With GGA-PBEsol, we obtain for a neutral vacancy on the Pt sublattice in HfPtSi$_{2}$ (Pmn2$_{1}$) (32-atom cell) a density of states within about 0.4 eV of the Fermi level of 0.360 states/eV per atom.

With GGA-PBEsol, we obtain for NaSb$_{2}$ (Fd-3m) (remark: doubtful) a density of states within about 0.4 eV of the Fermi level of 0.249 states/eV per atom.

With DFT-LDA, we obtain for HfMoSe3Te (P3m1, no. 156) a density of states within about 0.4 eV of the Fermi level of 0.400 states/eV per atom.

Calculations on TaWS3Se (P3m1) with PBE+D3(BJ) yield a density of states within about 0.4 eV of the Fermi level of 0.357 states/eV per atom.

Calculations on a two-dimensional structure of Ta$_{2}$TeS$_{3}$ with DFT-LDA (remark: doubtful) yield a density of states within about 0.4 eV of the Fermi level of 0.624 states/eV per atom.

Calculations on neutral antisite Zr on the Ti sublattice (site 2 of 3) in ZrTi$_{3}$Si$_{4}$ (Pm) (32-atom cell) with revTPSS yield a density of states within about 0.4 eV of the Fermi level of 0.383 states/eV per atom.

With r²SCAN, we obtain for VCoNiSi$_{3}$ (R3m) a density of states within about 0.4 eV of the Fermi level of 0.492 states/eV per atom.

Calculations on Ta substituting for Nb in WNbS3Te (P3m1) (1 in 4) with vdW-DF (remark: doubtful) yield a density of states within about 0.4 eV of the Fermi level of 0.474 states/eV per atom.

With rev-vdW-DF2, we obtain for NbMo$_{2}$S$_{6}$ (Cm) (remark: doubtful) a density of states within about 0.4 eV of the Fermi level of 0.327 states/eV per atom.

Calculations on Cr$_{2}$MoB$_{12}$ (Immm) with GGA-PBE yield a density of states within about 0.4 eV of the Fermi level of 0.132 states/eV per atom.

With rev-vdW-DF2, we obtain for a Cr-on-Ni substitution in NiTe$_{2}$ (C2/m) (under -0.75% of biaxial strain in the (10-10) plane, 1 in 8) a density of states within about 0.4 eV of the Fermi level of 0.517 states/eV per atom, a spin polarisation near the Fermi level of -0.42 %, a net spin moment of the cell of 2.756 μB and a largest spin moment on one atom of 2.700 μB.

With r²SCAN, we obtain for C substituting for N in Cu2NF (P-4m2) (25% C) a density of states within about 0.4 eV of the Fermi level of 0.298 states/eV per atom.

With r²SCAN, we obtain for an Al-on-Si substitution (5-fold site) in SrHg$_{2}$Si$_{2}$ (Imm2) (under -1.2% of biaxial strain in the (001) plane (on the ordered crystal's own axes), 25% Al) a density of states within about 0.4 eV of the Fermi level of 0.291 states/eV per atom.

With GGA-PBE, we obtain for a C-on-N substitution (next to 6 W) in TaW$_{2}$N$_{3}$ (P-6m2) (1 in 12) a density of states within about 0.4 eV of the Fermi level of 0.422 states/eV per atom.

Calculations on an Al-on-Ru substitution in RuIrO$_{4}$ (P-42$_{1}$m) (1 in 4) with BLYP yield a density of states within about 0.4 eV of the Fermi level of 0.512 states/eV per atom.

Calculations on an In-on-Au substitution (site 3 of 3) in α2-Au$_{3}$Zn (8.33% In) with GGA-PBEsol yield a density of states within about 0.4 eV of the Fermi level of 0.289 states/eV per atom.